- 24R-SiC (space group R3m): r2SCAN shifted to the HSE06 gap n(E ⊥ c) at 589 nm 2.56, refractive index n in the crystallographic c direction at λ = 589 nm 2.59 [lab value: SiC (moissanite, P63mc): refractive index 2.654 (single crystal, at 755 nm, along c); SiC (α, P63mc): refractive index 2.654 (in the basal plane, 298 K)]